DFT results

* MgZr3Co2 in #123: DFT-r2SCAN average Bader charge of Mg 1.19 e, average Bader charge of Zr 0.60 e, average Bader charge of Co -1.50 e
* Rb2KMnCl6 in #14: r²SCAN+U+rVV10 average Bader charge of Rb 0.87 e, average Bader charge of K 0.85 e, average Bader charge of Mn 1.64 e, average Bader charge of Cl -0.71 e
* Ti5MoSn2 in #139: DFT-r2SCAN average Bader charge of Ti 0.78 e, average Bader charge of Mo -1.54 e, average Bader charge of Sn -1.19 e
* Ti5Ge4 in #62: DFT-r2SCAN average Bader charge of Ti 1.23 e, average Bader charge of Ge -1.53 e
* Y4Mg5Sn6 in #36: DFT-r2SCAN average Bader charge of Y 1.61 e, average Bader charge of Mg 1.49 e, average Bader charge of Sn -2.31 e
* ScCu4Sn in F-43m: DFT-r2SCAN average Bader charge of Sc 1.54 e, average Bader charge of Cu -0.34 e, average Bader charge of Sn -0.19 e
* mu-Nb7Ni6: DFT-r2SCAN average Bader charge of Nb 0.63 e, average Bader charge of Ni -0.74 e
* RbLiHgBr4 in #11: r²SCAN+rVV10 average Bader charge of Rb 0.86 e, average Bader charge of Li 0.89 e, average Bader charge of Hg 0.71 e, average Bader charge of Br -0.62 e
* C28H12F4I2N2 in #2: r²SCAN+rVV10 average Bader charge of C 0.14 e, average Bader charge of H 0.07 e, average Bader charge of N -1.32 e, average Bader charge of I 0.29 e, average Bader charge of F -0.68 e
* BaRh2Cu in #166: DFT-r2SCAN average Bader charge of Ba 1.26 e, average Bader charge of Rh -0.57 e, average Bader charge of Cu -0.11 e
* MgMnInS4 in #74: DFT-r2SCAN average Bader charge of Mg 1.68 e, average Bader charge of Mn 1.38 e, average Bader charge of In 1.47 e, average Bader charge of S -1.13 e
* Rb2PaUO6 in #123: DFT-r2SCAN average Bader charge of Rb 0.84 e, average Bader charge of Pa 2.96 e, average Bader charge of U 2.80 e, average Bader charge of O -1.24 e
* Na2In(CO3)(PO4) in #11: DFT-r2SCAN average Bader charge of Na 0.90 e, average Bader charge of In 2.05 e, average Bader charge of C 2.35 e, average Bader charge of P 3.88 e, average Bader charge of O -1.44 e
* barium iridium trioxide in #186: DFT-r2SCAN average Bader charge of Ba 1.65 e, average Bader charge of Ir 1.57 e, average Bader charge of O -1.07 e
* CaAg4Al6 in P-6m2: DFT-r2SCAN average Bader charge of Ca 1.42 e, average Bader charge of Ag -2.01 e, average Bader charge of Al 1.11 e
* Na2HgPdF8 in #10: DFT-r2SCAN average Bader charge of Na 0.92 e, average Bader charge of Hg 1.30 e, average Bader charge of Pd 1.92 e, average Bader charge of F -0.63 e
* LaTiTe3 in #12: r²SCAN+rVV10 average Bader charge of La 1.64 e, average Bader charge of Ti 1.43 e, average Bader charge of Te -1.02 e
* zirconium tritelluride in #11: r²SCAN+rVV10 average Bader charge of Zr 1.71 e, average Bader charge of Te -0.57 e
* Ag8Zn2Ga in #12: DFT-r2SCAN average Bader charge of Ag -0.11 e, average Bader charge of Zn 0.31 e, average Bader charge of Ga 0.27 e
* GaBi2 in P6/mmm: r²SCAN+rVV10 average Bader charge of Ga 0.07 e, average Bader charge of Bi -0.04 e
* Ba7SiO4(BO3)3Br in #186: DFT-r2SCAN average Bader charge of Ba 1.61 e, average Bader charge of Si 3.28 e, average Bader charge of B 2.37 e, average Bader charge of O -1.61 e, average Bader charge of Br -0.78 e
* BaSr11 in P4/mmm: DFT-r2SCAN average Bader charge of Ba 0.47 e, average Bader charge of Sr -0.04 e
* MnNb4Te8 in #194: r²SCAN+rVV10 average Bader charge of Mn 0.95 e, average Bader charge of Nb 1.13 e, average Bader charge of Te -0.69 e
* Ti6ZnIn in #123: DFT-r2SCAN average Bader charge of Ti 0.53 e, average Bader charge of Zn -1.54 e, average Bader charge of In -1.65 e
* YMgAl4 in #164: DFT-r2SCAN average Bader charge of Y 1.34 e, average Bader charge of Mg 1.52 e, average Bader charge of Al -0.72 e
* AgAlBrCl3 in #1: r²SCAN+rVV10 average Bader charge of Ag 0.57 e, average Bader charge of Al 2.43 e, average Bader charge of Br -0.69 e, average Bader charge of Cl -0.77 e
* Li4PdP2S8 in #2: DFT-r2SCAN average Bader charge of Li 0.90 e, average Bader charge of Pd 0.39 e, average Bader charge of P 1.57 e, average Bader charge of S -0.89 e
* LaSc2Cu6 in #191: DFT-r2SCAN average Bader charge of La 1.27 e, average Bader charge of Sc 1.61 e, average Bader charge of Cu -0.75 e
* InBS2 in #166: DFT-r2SCAN average Bader charge of In 0.67 e, average Bader charge of B 1.63 e, average Bader charge of S -1.15 e
* RbGdSe2 in #166: r²SCAN+rVV10 average Bader charge of Rb 0.79 e, average Bader charge of Gd 1.88 e, average Bader charge of Se -1.33 e
* Mg2Pd5Bi in #139: DFT-r2SCAN average Bader charge of Mg 1.58 e, average Bader charge of Pd -0.75 e, average Bader charge of Bi 0.59 e
* Cs2Hg2PdCl8 in #12: r²SCAN+rVV10 average Bader charge of Cs 0.87 e, average Bader charge of Hg 0.90 e, average Bader charge of Pd 0.65 e, average Bader charge of Cl -0.52 e